| Crystal | System | Functional | Remark | Reaction enthalpy ΔH at T = 298 K [eV] |
|---|---|---|---|---|
| WOCl4(g) + 2 H2O(g) = W(s) + (3/2) O2(g) + 4 HCl(g) | - | ωB97M(2) with measured sublimation enthalpies | the same calculation in ωB97M-V missed its lab check | 8.37 |
| reaction Co(acac)2(g) + 4 SiH3Cl(g) → CoSi2(s) + 3/2 CH3CCC(CH3)O(g) + 2 SiCl2(g) + 5/2 CO(g) + 17/2 H2(g) | acac: acetylacetonate | ωB97M-V with measured sublimation enthalpies and rev-vdW-DF2's formation energy of the solid | this method missed its lab check | 6.68 |
| reaction Ru(PhEt)(chd)(g) + 1/2 O2(g) → Ru(s) + PhEt(g) + C6H6(g) + H2O(g) | PhEt: ethylbenzene, chd: 1,3-cyclohexadiene | CCSD(T) with measured sublimation enthalpies | - | -3.26 |
| the reaction 5 AlH3(N(CH3)3)(g) + Ni(CH2CHCH2)2(g) → NiAl3(s) + 2 AlH2(CH2CHCH2)(g) + 5 N(CH3)3(g) + 11/2 H2(g) | - | ωB97M(2) with measured sublimation enthalpies and rev-vdW-DF2's formation energy of the solid | the same calculation in ωB97M-V missed its lab check | 1.13 |
| the reaction NiCp(NO)(g) + 4 N2O(g) → Ni(s) + 5 CO(g) + 5/2 H2(g) + 9/2 N2(g) | - | ωB97M(2) with measured sublimation enthalpies | the same calculation in ωB97M-V missed its lab check | -10.14 |
| overall reaction MoF5(g) + (39/4) SiH2Cl2(g) = MoSi2(s) + (5/4) SiF4(g) + (13/2) SiHCl3(g) + (13/2) H2(g) | - | ωB97M(2) with measured sublimation enthalpies and rev-vdW-DF2's formation energy of the solid | the same calculation in ωB97M-V missed its lab check | -9.16 |
| net deposition reaction 4TiF4(g) + 6SiH2I2(g) = TiSi2(s) + 3TiI4(g) + 4SiF4(g) + 6H2(g) | - | ωB97M-V with measured sublimation enthalpies and rev-vdW-DF2's formation energy of the solid | this method missed its lab check | -5.55 |
| reaction Ir(CH2CHCHCH2)Cp(g) + 2/3 O2(g) → Ir(s) + CpH(g) + 5/6 CH2CHCHCH2(g) + 2/3 CO2(g) | - | CCSD(T) with measured sublimation enthalpies | - | -2.94 |